Calculated properties

AM05 gives neutral Sc on the In site (Sc(In)) (site 1 of 2) in ScInGaN3 (C2) (36-atom supercell) a calculated largest spacing between adjacent energy levels near the Fermi level of 1.859 eV and a calculated energy gap between occupied and unoccupied states of 1.859 eV.
DFT (PBEsol) gives MoNi2Cu (P4/mmm) a formation energy from the elements of -0.02 eV atom⁻¹.
r2SCAN meta-GGA gives neutral In on the Sc site (In(Sc)) (site 4 of 4) in Sc4In2AlN7 (Imm2) (28-atom supercell) an average outward breathing displacement of the defect's nearest neighbours of 0.044 Å and a maximum atomic displacement in the host lattice of 0.063 Å.
SevenNet-0 (machine-learned potential) gives AgAuNi6In2 (Cm) an atomic volume of 14.3 Å^3/atom.